Relaxed structures from a DFT study of Al on Ti's site next to N on O's site in TiO2 (I41/amd)

They can include metastable forms, forms that only their symmetry keeps from distorting, and reference structures, such as a clean host or a free molecule. Many lattices were held, and may come from another functional. Learned potentials proposed many of the starting structures, and made any amorphous part.

A supercell with the defect (1 Al, 1 N, 107 O and 53 Ti atoms, charge +1, net moment 1 μB), relaxed in HSE06:
162
Lattice="-3.7775 7.5551 9.5809 -7.5551 3.7775 -9.5809 -13.2214 -1.8888 4.7904" pbc="T T T"
Al -7.555 3.177 -8.06
O -15.112 2.814 -6.406
O -11.333 2.792 -6.388
O -7.556 2.905 -6.294
Ti -13.222 2.82 -6.002
Ti -9.471 2.84 -5.933
Ti -5.648 2.838 -5.925
O -13.212 4.704 -5.575
O -9.492 4.723 -5.539
O -16.998 2.828 -4.013
O -13.218 2.832 -4.002
O -9.46 2.839 -3.957
O -5.653 2.837 -3.96
O -9.401 6.604 -4.025
Ti -17 4.706 -3.596
Ti -13.246 4.713 -3.601
Ti -9.421 4.73 -3.571
O -15.106 4.714 -3.165
O -7.558 4.724 -3.154
O -11.337 4.741 -3.134
O -13.231 8.386 -1.693
O -9.432 8.385 -1.691
O -17.001 0.921 -1.597
O -13.232 0.938 -1.613
O -9.443 0.933 -1.599
O -5.656 0.929 -1.597
O -1.878 0.957 -1.623
O -20.772 4.67 -1.638
O -16.996 4.719 -1.612
O -13.219 4.734 -1.597
O -9.454 4.743 -1.585
O -5.665 4.727 -1.594
Ti -11.339 8.293 -1.428
Ti -15.118 0.944 -1.204
Ti -11.347 0.891 -1.241
Ti -7.547 0.937 -1.184
Ti -3.764 0.932 -1.193
Ti -11.341 4.623 -1.22
Ti -18.871 4.722 -1.188
Ti -15.111 4.728 -1.18
Ti -7.551 4.727 -1.174
O -15.117 2.835 -0.772
O -11.337 2.808 -0.778
O -7.551 2.834 -0.773
O -3.765 2.832 -0.783
O -18.889 6.607 -0.784
O -15.128 6.613 -0.769
O -7.534 6.616 -0.771
O -18.85 2.845 -0.74
O -11.34 6.61 -0.602
N -11.332 9.583 0.028
O -15.128 0.94 0.78
O -11.331 0.889 0.774
O -7.549 0.936 0.784
O -3.78 0.94 0.777
O -18.888 4.734 0.792
O -15.07 4.729 0.791
O -7.602 4.728 0.796
O -15.069 8.509 0.777
O -11.332 4.602 0.856
Ti -22.612 6.588 1.146
Ti -11.323 2.671 1.249
Ti -18.877 2.847 1.22
Ti -15.112 2.823 1.194
Ti -7.558 2.827 1.193
Ti -3.783 2.831 1.183
Ti -18.866 6.617 1.194
Ti -15.096 6.624 1.199
Ti -7.578 6.63 1.193
Ti -15.03 10.392 1.22
Ti -11.333 6.305 1.285
O -16.997 2.849 1.625
O -13.225 2.799 1.622
O -9.443 2.78 1.62
O -5.67 2.83 1.6
O -20.751 6.647 1.594
O -16.978 6.62 1.619
O -13.178 6.683 1.622
O -9.493 6.681 1.613
O -13.196 10.481 1.695
O -11.337 -0.943 3.16
O -11.33 2.808 3.181
O -7.555 2.814 3.171
O -3.78 2.83 3.166
O -15.111 2.852 3.18
O -18.885 6.614 3.174
O -15.094 6.619 3.177
O -11.332 6.563 3.222
O -7.576 6.619 3.165
Ti -13.224 -0.78 3.549
Ti -9.441 -0.955 3.584
Ti -16.999 2.834 3.602
Ti -9.429 2.826 3.603
Ti -5.67 2.813 3.576
Ti -1.903 2.816 3.573
Ti -13.24 2.91 3.581
Ti -20.773 6.619 3.582
Ti -16.996 6.613 3.596
Ti -9.441 6.63 3.626
Ti -5.676 6.614 3.573
Ti -13.229 6.655 3.622
O -9.439 0.932 4.014
O -13.223 0.99 3.974
O -16.996 4.728 4.01
O -13.221 4.739 4.007
O -9.434 4.716 4.006
O -5.698 4.715 3.969
O -20.831 8.491 4.008
O -17.01 8.494 4.017
O -13.201 8.506 4.04
O -9.455 8.505 4.036
O -13.217 -0.921 5.487
O -5.698 2.816 5.539
O -5.675 6.604 5.55
O -17.009 2.834 5.57
O -13.223 2.838 5.567
O -9.439 2.824 5.569
O -20.824 6.624 5.567
O -17.008 6.61 5.572
O -13.222 6.613 5.587
O -9.453 6.61 5.575
Ti -5.708 4.716 5.919
Ti -13.214 0.97 6.002
Ti -17.016 4.728 5.978
Ti -13.211 4.729 6.006
Ti -9.447 4.711 5.975
Ti -20.865 8.508 6.013
Ti -17.05 8.503 5.99
Ti -13.214 8.504 6.027
Ti -9.438 8.5 6.017
O -3.777 4.669 6.253
O -15.108 0.939 6.396
O -11.327 0.947 6.405
O -18.909 4.738 6.392
O -15.116 4.722 6.396
O -11.33 4.717 6.403
O -7.573 4.739 6.381
O -18.906 8.505 6.409
O -15.115 8.483 6.414
O -11.328 8.503 6.425
O -7.552 8.481 6.411
O -22.693 8.593 6.486
O -17.012 4.703 7.954
O -13.218 4.722 7.957
O -9.435 4.722 7.963
Ti -15.122 4.705 8.344
Ti -11.321 4.723 8.383
Ti -7.553 4.724 8.373
O -3.777 6.513 8.481
O -15.08 2.816 8.758
O -18.887 6.607 8.792
O -15.116 6.587 8.778
O -11.326 6.607 8.799
O -7.489 6.6 8.8
O -15.113 4.703 10.339
O -11.302 4.723 10.351
Ti -15.09 6.541 10.778
Ti -18.887 6.602 10.763
Ti -11.297 6.605 10.781
O -17 6.616 11.173
O -13.217 6.583 11.193
O -9.429 6.613 11.204
